Simulation summary

[DFT-r2SCAN] B3P2Sb [P-4m2]: a = 3.371 Å, c = 14.41 Å, ρ = 4.384 g/cm3, mean nearest-neighbor separation = 2.050 Å